| Formula | System | Functional | Remark | Electronic reaction energy [eV] | Reaction free energy with each gas at 1 bar (200 °C) [eV] | Reaction free energy with each gas at 1 bar (300 °C) [eV] | Reaction free energy with each gas at 1 bar (400 °C) [eV] |
|---|---|---|---|---|---|---|---|
| the reaction Ir(cod)Cp(g) + 13 (CH3)2NNH2(g) → Ir(s) + 13 CH3NCH2(g) + 13 HCN(g) + 43/2 H2(g) | cod: 1,5-cyclooctadiene | optB88-vdW//rev-vdW-DF2 | this method missed its lab check, putting depositions too far uphill | 21.66 | -8.20 | -13.11 | -18.09 |
| the reaction Co(Me-amd)2(g) + 2 SiH3N(CH3)2(g) → CoSi2(s) + 2 CH3NC(CH3)NCH2(g) + 2 CH3NCH2(g) + 5 H2(g) | Me-amd: N,N'-dimethylacetamidinate | r2SCAN+rVV10//rev-vdW-DF2 | this method missed its lab check, putting depositions too far uphill | 3.65 | -0.63 | -1.35 | -2.09 |
| reaction 2 Ni(Me-amd)2(g) + SiH3Cl(g) → Ni2Si(s) + 3 HMe-amd(g) + CH3NCCH2(g) + HCN(g) + H2(g) + HCl(g) | HMe-amd: N,N'-dimethylacetamidine, Me-amd: N,N'-dimethylacetamidinate | RPBE//rev-vdW-DF2 | this method missed its lab check, putting depositions too far uphill | -0.52 | -3.51 | -4.09 | -4.67 |
| deposition of solid Mo from gaseous Mo(PF3)6 and HCOOH by Mo(PF3)6 + 18 HCOOH → Mo + 18 CO2 + 6 PH3 + 18 HF, with all other species gaseous | - | rev-vdW-DF2 | this method missed its lab check, putting depositions too far uphill | 11.74 | -5.48 | -8.58 | -11.70 |
| the reaction Ru(acac)2(CO)2(g) + 1/3 Si3H8(g) → RuSi(s) + 2 CH3CHO(g) + 2 C2H4(g) + 4 CO(g) + 1/3 H2(g) | acac: acetylacetonate | r2SCAN+rVV10//rev-vdW-DF2 | this method missed its lab check, putting depositions too far uphill | 5.49 | -0.18 | -1.26 | -2.32 |
| the reaction Ni(tmeda)Cl2(g) + H2(g) → Ni(s) + tmeda(g) + 2 HCl(g) | tmeda: tetramethylethylenediamine | rev-vdW-DF2 | this method missed its lab check, putting depositions too far uphill | 0.65 | -0.35 | -0.53 | -0.72 |
| reaction RuCp2(g) + 25/2 O2(g) → Ru(s) + 10 CO2(g) + 5 H2O(g) | - | optB88-vdW//rev-vdW-DF2 | this method missed its lab check, putting depositions too far uphill | -52.88 | -53.33 | -53.51 | -53.69 |
| reaction Rh(EtCp)(chd)(g) → Rh(s) + chd(g) + 7/6 C6H6(g) + H2(g) | chd: 1,3-cyclohexadiene | RPBE//rev-vdW-DF2 | this method missed its lab check, putting depositions too far uphill | -0.03 | -1.72 | -2.02 | -2.32 |
| the reaction Ni(iPr-dad)2(g) + 2 SiH3CH3(g) → NiSi2(s) + iPr-dad(g) + 5/3 CH3CHCH2(g) + CH2CCH2(g) + 2 HCN(g) + 6 H2(g) | iPr-dad: 1,4-diisopropyl-1,4-diazabutadiene | RPBE//rev-vdW-DF2 | this method missed its lab check, putting depositions too far uphill | 4.80 | -2.29 | -3.54 | -4.80 |
| TaSi2(s) formation via TaI5(g) + 13/4 SiH3CH3(g) → TaSi2(s) + 5/4 SiI4(g) + 13/4 H2(g) + 13/4 CH4(g) | - | optB88-vdW//rev-vdW-DF2 | this method missed its lab check, putting depositions too far uphill | -1.89 | -3.42 | -3.74 | -4.06 |
| the reaction Rh(acac)(CO)2(g) + 2 Al(CH3)2Cl(g) → RhAl(s) + Al(CH3)Cl2(g) + CH3CCC(CH3)O(g) + C2H2(g) + 3 CO(g) + 4 H2(g) | acac: acetylacetonate | RPBE//rev-vdW-DF2 | this method missed its lab check, putting depositions too far uphill | 6.12 | 0.77 | -0.14 | -1.05 |
| reaction Ru(acac)2(CO)2(g) → Ru(s) + 11/2 C(s) + 3 CO2(g) + 7/2 CH4(g) | acac: acetylacetonate | optB88-vdW//rev-vdW-DF2 | this method missed its lab check, putting depositions too far uphill | -2.87 | -6.49 | -7.18 | -7.85 |
| reaction Ru(dmbd)(CO)3(g) + 6 Al(C2H5)3(g) → RuAl6(s) + dmbd(g) + 9 C2H4(g) + 9 C2H6(g) + 3 CO(g) | dmbd: 2,3-dimethylbutadiene | rev-vdW-DF2 | this method missed its lab check, putting depositions too far uphill | 1.81 | -7.80 | -9.67 | -11.48 |
| reaction Nb(N(CH3)2)5(g) + 2 SiH3N(CH3)2(g) → NbSi2(s) + 7 CH3NCH2(g) + 13/2 H2(g) | - | r2SCAN+rVV10//rev-vdW-DF2 | this method missed its lab check, putting depositions too far uphill | 8.57 | 0.25 | -1.20 | -2.67 |
| reaction 8/3 RuAl(s) + RuO4(g) → 4/3 Al2O3(s) + 11/3 Ru(s) | - | RPBE//rev-vdW-DF2 | this method missed its lab check, putting depositions too far uphill | -11.59 | -10.28 | -10.02 | -9.76 |
| reaction 9/2 Mo(s) + CH3CH2OH(g) → 2 Mo2C(s) + 1/2 MoO2(s) + 3 H2(g) | - | rev-vdW-DF2 | not checked against measurements | -1.44 | -2.97 | -3.15 | -3.34 |